Calculated properties

Calculations on electrons in AgSn2As3 [Cc] with r2SCAN + SOC (remark: The undoped crystal's own electrons and holes change the coefficient by 10 μV/K or more up to 10¹⁹ per cm³ at 300 K, up to 10²⁰ at 600 K and up to 10²⁰ at 900 K, and the second set's often at heavier doping and lower temperature too. Those values, of which some even have their sign reversed, hang on the overlap, and on giving electrons and holes the same relaxation time. r2SCAN can close a real gap. HSE06 gives these bands a gap of 0.04 eV) yield a highest power factor normalised by the relaxation time at 600 K with a Seebeck coefficient of magnitude no less than 100 microvolts per K of 25 ×10¹⁰ W/(m K² s) and a highest power factor normalised by the relaxation time at 900 K with a Seebeck coefficient of magnitude no less than 100 microvolts per K of 48 ×10¹⁰ W/(m K² s).